At the HSE06 level, the V_{Si}–Se_{Si} complex in elemental silicon (charge +1, spin 1/2, about Cs symmetry, nucleus: Si with 4 Si at 2.36 Å, 3.81 Å from the atom with the most spin) (remark: the isotropic part lacks core polarization) shows an isotropic ²⁹Si hyperfine coupling a of -25.4 MHz and an axial ²⁹Si hyperfine coupling b (A∥ = a + 2b) of -4.78 MHz.
At the r²SCAN-D4//ωB97X-D3(BJ) level, gaseous BCl(NEt2) (name: chloro(diethylamido)boron) (remark: not checked against measurements) shows a vertical ionization energy of 7.82 eV, an adiabatic ionization energy of 6.22 eV, a vertical electron affinity of -0.08 eV, an adiabatic electron affinity of 0.36 eV and an anion vertical detachment energy of 0.91 eV.
According to r2SCAN, a Ga atom (neighbours O at 1.82, 1.84 and 1.86 Å; nearest metal Ga at 2.77 Å; 1.89 Å from the defect) at an O vacancy (charge +1; the missing O was bonded to 2 Ga and 1 Zn; nearest metals Ga at 1.9 Å, Ga at 1.9 Å, Zn at 2.6 Å, Ga at 3.1 Å and Ga at 3.3 Å) in amorphous Ga-Zn oxide (Ga:Zn = 5:1) (remark: not checked against measurements; a learned potential made the glass; this method's Ga and In couplings were 30 to 70% too small in two measured radicals; the isotropic part lacks core polarization; this form is never the stable one in HSE06) has an isotropic ⁶⁹Ga hyperfine coupling of 773 MHz, a principal ⁶⁹Ga hyperfine value (smallest in size) of 714 MHz, a principal ⁶⁹Ga hyperfine value (middle in size) of 719 MHz and a principal ⁶⁹Ga hyperfine value (largest in size) of 885 MHz.
At the r²SCAN on HSE06 geometries level, the point defect V_{N} in c-boron nitride (charge +2, spin 1/2, about Td symmetry, nucleus: B with 4 N at 1.54 to 1.61 Å, 2.39 Å from the atom with the most spin, mean of 12 alike) (remark: in a test radical the isotropic part was over 25% off the all-electron value) shows an isotropic ¹¹B hyperfine coupling a of 4.21 MHz and an axial ¹¹B hyperfine coupling b (A∥ = a + 2b) of 0.76 MHz.
At the transition-state theory on ωB97M-V//r²SCAN+rVV10 level, the reaction BuNH2 → C4H10N* + H* (by N-H scission, opening one of the surface's Si-O bonds; BuNH2 = butylamine) on amorphous SiO2 with 4.1 OH per 100 Å² of surface (1.45 nm² cell, gas at 10 Pa) (remark: r2SCAN+rVV10 missed its lab check on sticking probabilities; one patch of a glass that a learned potential made; the product can fall back, so it assumes a further step that takes 1 s; the slab has a lower form; with estimated vibrations) shows a log10 of the net rate per site in s⁻¹, ignoring competing reactions (150 °C) of -7.3, a log10 of the net rate per site in s⁻¹, ignoring competing reactions (250 °C) of -8.4, a log10 of the net rate per site in s⁻¹, ignoring competing reactions (350 °C) of -9.4 and a log10 of the net rate per site in s⁻¹, ignoring competing reactions (450 °C) of -10.1.
According to HSE06 on r²SCAN+rVV10 geometries, a free-standing (001) film of 6 cation layers cut from non-polar orthorhombic (Pbcn) ZrO2 (indexed on a 5.0 × 5.6 × 5.2 Å cell, with 1 H2O taken up on each face per 28 Å² cell) (remark: not checked against measurements; the Pbcn crystal isn't quite a minimum; it may have no barrier to the lower form; only metastable) has an energy relative to the bulk monoclinic (P21/c) phase and free H2O at 0 K of 345.6 meV per cation.
At the ωB97X-D3(BJ) level, the gas-phase reaction Ru(C2H5)Cp(CO)2 + cyclo[CH2SiH2CH2SiH2] → Ru(CH2SiH2CH2SiH2CH2CH3)Cp(CO)2 (second reactant: a molecular model of a carbosilane ring of two Si; surface modeled: a low-k organosilicate) shows a transition-state entropy at 298 K and 1 bar (relative to the separated reactants, singlet path, step 1 of 2) of -184.9 J/(mol K) and a zero-point contribution to the transition-state enthalpy (relative to the separated reactants, singlet path, step 1 of 2) of 0.7 kJ/mol.
At the rev-vdW-DF2 level, atomic oxygen adsorbed on ruthenium (0001) with carbon preadsorbed at 3.9 atoms/nm² (1.02 nm² cell) (remark: the layer rearranges into a higher form than its reference, and a lower one may exist; the search may have missed a lower arrangement of the layer) shows a net Bader charge on the adsorbate of -0.82 e, a work function change on adsorption of 0.15 eV and a highest harmonic wavenumber of the adsorbate of 527 cm-1.
According to r²SCAN+rVV10, a Hf atom (in Cl3Hf; bonded to 3 Cl, and to 3 S of the surface) of the adsorbed product of the step S-H* + HfCl4 → S-HfCl3* + HCl on zinc-blende ZnS(110), with one H2S for each top Zn, a third of them split into SH and H (coverage 0.82 per nm²) (remark: the surface is metastable, as it has a lower form; the product may have lower forms) has a shortest bond length Hf-Cl of 2.35 Å, a longest bond length Hf-Cl of 2.39 Å, a shortest bond length Hf-S (to the surface) of 2.65 Å, a longest bond length Hf-S (to the surface) of 2.77 Å and a height above the adsorbate-free surface's top heavy atom of 0.8 Å.
At the LDA on PBEsol geometries level, a random distribution of interstitial oxygen in nickel disilicide [Fm-3m, #225] (2.9 per 100 lattice sites) shows a density of states at the Fermi level of 0.29 states/(eV atom).
At the CCSD(T)//ωB97X-D3(BJ) level, the removal of NH2 from gaseous GeH2(NH2)2 to leave GeH2(NH2) (remark: not checked against measurements) shows a bond dissociation energy at 0 K of 3.64 eV.
According to optB88-vdW//rev-vdW-DF2, Rh(acac)2* → Rh(acac)* + acac* on Rh(211) (acac: acetylacetonate) (remark: the same calculation in rev-vdW-DF2 missed its lab check) has an activation barrier from the adsorbed reactant of 0.33 eV.
According to harmonic transition-state theory on RPBE//rev-vdW-DF2, the reaction SiI2OC(CH3)(CHC(CH3)(O))* → SiIOC(CH3)(CHC(CH3)(O))* + I* on Co/Si-terminated CoSi(100) (remark: close to its periodic image, so may depend on the cell's size; only an estimate, as no saddle converged) has a log10 of the backward rate constant in s⁻¹ (300 °C, per site at unit coverages) of 10.4.
At the LAK on r²SCAN geometries level, a Zn atom (bonded to 4 O; 3.30 Å from the defect) at an O vacancy holding one H (charge -1; as H on metal; the missing O was bonded to 2 Ga and 2 Zn; nearest metals Zn at 1.3 Å, Zn at 1.6 Å, Ga at 2.3 Å, In at 2.8 Å and Ga at 3.2 Å) in amorphous InGaZnO4 (cooled at 3 K/ps) (remark: such values missed their lab check; a learned potential made the glass; it may ionize in a larger cell; metals trap two of the electrons, and in HSE06 such forms are almost never as stable as charge +1) shows a quadrupole coupling C_Q of ⁶⁷Zn of -14.6 MHz.
At the PBEsol level, the 4H phase of AgTaO3 (stress-free) (remark: not checked against measurements; the 4H hexagonal cell's phonons weren't tested) shows an energy relative to the perovskite phase of 341.4 meV per formula unit.
According to HSE06 on r²SCAN+rVV10 geometries, polar orthorhombic (Pca21) Hf0.5Zr0.5O2 with Y on 6.25% of the cation sites and compensating vacancies on 1.56% of the O sites ((001) film at -1% biaxial strain, one quasi-random Hf15Zr15Y2O63 cell) (remark: not checked against measurements) has a calculated band gap (counting any defect levels) of 4.91 eV.
At the r²SCAN on r²SCAN+rVV10 geometries level, an F atom (bonded to Mo) of intact adsorbed MoF6 on hydroxylated α-Al2O3(0001) surface with 15.3 bridging OH groups per nm² (coverage 0.73 per nm²) (remark: a bond of the surface opens; less sure, as electrons probably drifted into a level that the hole pulls down; a charge-transfer final state, so the main line may lie higher) shows a Bader charge of F (with the core hole, counting its charge) of 0.07 e and an adsorbate's gain of Bader electrons with the core hole (which overstates the charge transfer) of 0.50.
According to HSE06 (relaxed in HSE06), interstitial hydrogen in amorphous indium zinc oxide (In:Zn = 1:2) (156-atom sample no. 7, Fermi level at the conduction band minimum, against ½H2) (remark: a learned potential made the glass; the activation energy is too high, to judge by measurements; a lower path may be missing) has a lowest formation energy plus long-range migration barrier (charge +1) of 0.09 eV.
According to harmonic transition-state theory on optB88-vdW//rev-vdW-DF2, the reaction H2* → 2 H* on Al/Ni-terminated NiAl(110) precovered with 7.5 Cl per nm² (0.94 nm² cell) (remark: the same calculation in rev-vdW-DF2 missed its lab check on clean surfaces' barriers) has a log10 of the forward rate constant in s⁻¹ (200 °C) of 12.6, a log10 of the forward rate constant in s⁻¹ (300 °C) of 12.7, a log10 of the forward rate constant in s⁻¹ (400 °C) of 12.8, a log10 of the backward rate constant in s⁻¹ (300 °C, per site at unit coverages) of 7.1 and a log10 of the reaction probability per collision from the gas (300 °C, if the layer doesn't block it) of -1.7.
At the r2SCAN level, an O atom (bonded to 2 In, 1 Ga and 1 Zn at 1.94 to 2.23 Å) in amorphous In-Ga-Zn oxide (In:Ga:Zn = 1:1:2) (defect-free, quenched sample 2) (remark: such values missed their lab check; a learned potential made the glass) shows a quadrupole coupling C_Q of ¹⁷O of 3.10 MHz and a field-gradient asymmetry η of 0.75.
According to rev-vdW-DF2, the band of the O-H stretch of weakly hydrogen-bonded OH bonded to three Mg (one mode per cell) at the reacting site after the step O-H* + MoO2Cl2 → O-MoO2Cl* + HCl on hydroxylated MgO(111), with 13.1 bridging OH per nm² (0.9 nm² cell) (remark: such values missed their lab check in r2SCAN+rVV10; the product may have lower forms) has a harmonic wavenumber of 3652 cm-1.
At the r²SCAN with spin–orbit coupling + Boltzmann transport with a constant mean free path level, HfAu3 [Pmmn, #59] (r2SCAN structure, axes a < c < b) (remark: the same calculation in r2SCAN missed its lab check; so anisotropic that a polycrystal's value can lie far from the mean) shows an apparent carrier density from the size of the mean Hall coefficient at 295 K of 17.0 ×10²² cm⁻³ and a Hall mobility at 295 K per nm of mean free path of 0.246 cm²/(V s).
According to DD-PBE0 on HSE06 geometries, Si on N's site next to a vacancy of N in beta-Si3N4 [P63/m] (charge +1, spin 1/2, on the N site with 3 Si at a mean 1.73 Å and the N site with 3 Si at a mean 1.74 Å, about C1 symmetry, nucleus: Si with 3 N at 1.73 Å, with the most spin) has a net spin on the atom (in its Voronoi cell) of 0.288 electrons.
At the B2GP-PLYP-D3(BJ)//ωB97X-D3(BJ) level, the gas-phase ion-pair formation e⁻ + InMeBr2 → InBr2⁻ + CH3⁺ + e⁻ (remark: not checked against measurements) shows a thermochemical threshold energy at 0 K of 8.97 eV.
At the r²SCAN+rVV10 level, hexafluorobutadiene adsorbed on Ge(100)-(2×1), with one H on each dimer atom (coverage 0.78 per nm², intact) (remark: not checked against measurements; at best metastable, as a reacted form is lower in r2SCAN+rVV10) shows an adsorption energy (negative if bound) of -0.35 eV.
According to r²SCAN+rVV10//rev-vdW-DF2, the reaction 5 Al(CH3)3(g) + TiF4(g) → TiAl(s) + 4 Al(CH3)2F(g) + 7 CH3(g) (remark: this method missed its lab check, putting depositions too far uphill) has an electronic reaction energy of 10.58 eV, a reaction free energy with each gas at 1 bar (200 °C) of 6.73 eV, a reaction free energy with each gas at 1 bar (300 °C) of 6.04 eV and a reaction free energy with each gas at 1 bar (400 °C) of 5.36 eV.
According to PBEsol + Boltzmann transport, Hf2Si (CuAl2-type) (101) plane, Hf-terminated, no roughness or adsorbates (cut with its top layer 0.38 Å above the next (Si) layer, primitive surface cell) (remark: the same calculation in r2SCAN missed its lab check on pure metals) has a diffuseness 1 - p of electron scattering (share of drift momentum lost, 0 if specular) of 0.651, an added resistivity times thickness per surface of a thick film (averaged over current directions) of 37.92 μΩ cm nm, an added resistivity times thickness per surface of a thick film (current along [010]) of 27.96 μΩ cm nm, an added resistivity times thickness per surface of a thick film (current along [10-1]) of 47.83 μΩ cm nm, a diffuseness 1 - p of electron scattering (share of drift momentum lost, 0 if specular) (before relaxation) of 0.660 and an added resistivity times thickness per surface of a thick film (if it were fully diffuse) of 58.22 μΩ cm nm.
At the RPBE level, diffusion of Zn along the Σ9 (221)[1-10] symmetric tilt grain boundary of fcc Al (remark: the same calculation in r2SCAN missed its lab check) shows an activation energy including any defect formation (along [1-10]) of 0.67 eV, an activation energy including any defect formation (along [11-4]) of 0.81 eV, an activation energy in the easiest direction minus the bulk's of -0.50 eV and an activation energy in the easiest direction minus the bulk's, plus the segregation energy of -0.62 eV.
According to HSE06, polar orthorhombic (Pca21) Hf0.5Zr0.5O2 with Ga on 12.5% of the cation sites and compensating vacancies on 3.12% of the O sites (stress-free, one quasi-random Hf14Zr14Ga4O62 cell) (remark: not checked against measurements; the polar phase is strongly distorted) has a mean optical permittivity of 4.40.
According to ωB97M-V//ωB97X-D3(BJ), gaseous Si(NHSiMe3) (name: (trimethylsilylamido)silicon) (remark: a ground state's spin is unsure) has a Si 3p share of the extra electron's orbital in the relaxed anion of 87 %, a N 2p share of the extra electron's orbital in the relaxed anion of 9 % and a root-mean-square radius of the extra electron's orbital in the relaxed anion of 2.2 Å.
At the HSE06 level, the point defect F_{C} in 3C-carborundum (3C polytype, charge +2, spin 1/2, about C3v symmetry, nucleus: F with 1 Si at 1.82 Å, part of the defect, 2.35 Å from the atom with the most spin) (remark: probably depends on the cell's size; in a test radical the isotropic part was over 25% off the all-electron value) shows an isotropic ¹⁹F hyperfine coupling a of 1089 MHz and an axial ¹⁹F hyperfine coupling b (A∥ = a + 2b) of 5.08 MHz.
According to ωB97M-V//r²SCAN+rVV10, the reaction NH2* + H2O2 → OOH* + NH3 (surface group's replacement) on amorphous Si2N2O with 1.7 NH2, 3.4 OH and 3.4 NH per nm² (1.18 nm² cell) (remark: not checked against measurements; one patch of a glass that a learned potential made) has an adsorption energy before reaction (negative if bound) of -0.72 eV and a reaction energy (from the separated reactants to the separated products, at the best site found) of -0.55 eV.